[r²SCAN+rVV10] clean (110) facet of W, reaction [C4H7O]* + Ru(EtCp)2 → EtCp* + [C4H7O]Ru(EtCp)* (Ru(EtCp)2 = bis(ethylcyclopentadienyl)ruthenium) at a full inhibitor layer of butanal (bound by butanal → C4H7O* + ½ H2; 4.0 per nm²), 1.48 nm² cell (remark: not checked against measurements; from a constrained structure, not a true saddle): transition-state level, with the zero of energy at the separated reactants = 4.92 eV, activation barrier from the adsorbed state = 5.60 eV
[optB88-vdW//r²SCAN+rVV10] amorphous HfO2 with 6.7 OH per nm², reaction O-H* + Hf(NMe2)4 → O-Hf(NMe2)3* + HNMe2 (Hf(NMe2)4 = tetrakis(dimethylamido)hafnium) at a full inhibitor layer of chlorotrimethylsilane (bound by SiMe3Cl + H* → SiC3H9* + HCl; 2.5 per nm²), 1.19 nm² cell (remark: not checked against measurements; a surface atom is drawn up, over an unknown barrier; from a constrained structure, not a true saddle; one patch of a glass that a learned potential made; the true top may be higher): transition-state level, with the zero of energy at the separated reactants = 0.27 eV, activation barrier from the adsorbed state = 1.46 eV, change in transition-state energy on inhibition, inhibited minus uninhibited, most favourable site on each surface = 2.29 eV
[PBE0-D3(BJ) on r²SCAN+rVV10 geometries] P2O5-SiO2 glass with an atomic ratio Si:P of 8:1 (model composition Si32P4O74), reaction Si-O + HBr → Si-Br + H-O of one molecule with one Si-O bond, mean over 3 typical bonds (remark: barely checked against measurements; the glass is a bond-switching model; probably about 0.2 eV too low, to judge by coupled cluster on molecules; at some sites the attacked bond doesn't fully break): saddle-point energy (isolated molecule + pristine glass taken as zero) = 1.87 eV, activation energy relative to the molecule's lowest-energy state next to the bond = 1.75 eV
[rev-vdW-DF2//r²SCAN+rVV10] a-Al2O3 with a surface OH coverage of 7.2 per nm², reaction [C6H13S]* + MoO2Cl2 → Cl* + [C6H13S]MoO2Cl at a full inhibitor layer of hexanethiol (bound by HexSH + OH* → C6H13S* + H2O; 4.5 per nm²), less one molecule per cell,, 1.11 nm² cell (remark: not checked against measurements; from a constrained structure, not a true saddle; one patch of a glass that a learned potential made; the products lie above the transition state; the slab has a lower form; the top may be a constrained point on the way into the layer): transition-state level, with the zero of energy at the separated reactants = 0.19 eV